First-principles data

ZrTiTa$_{2}$Hf$_{4}$Ge$_{4}$ (space group Pmm2) / SOGGA (remark: doubtful: it includes the strain energy of another functional's geometry) / ΔH$_{f}$: -0.4 eV/atom